First-principles data

## Nb$_{3}$W$_{3}$Ga$_{2}$ [#155]
LAK results
remark: doubtful: it includes the strain energy of another functional's geometry
formation energy referenced to the Pm$\bar{3}$n phases of W$_{3}$Ga and Nb$_{3}$Ga: 31.17 meV atom⁻¹

## NbW5Ga2 [P-4m2]
LAK results
remark: doubtful: it includes the strain energy of another functional's geometry
formation energy referenced to the Pm$\bar{3}$n phases of W$_{3}$Ga and Nb$_{3}$Ga: -12.47 meV atom⁻¹